Calculated properties

Calculations on diffusion of the Al vacancy along the Σ5 (310)[001] symmetric tilt grain boundary in CsCl-type RuAl with DFT (PBEsol) (remark: not checked against measurements; not relaxed in its magnetic state) yield a segregation energy from the same defect in bulk RuAl (negative if bound) of -1.12 eV.